Calculations on orthorhombic GeSi$_2$O$_6$ (space group C222) (-0.5% uniaxial deformation along [100]) with r2SCAN yield a distance from silicon to the furthest atom in its first coordination sphere of 1.611 Å and a ⟨ε$_⊥$⟩ of 0.175 %.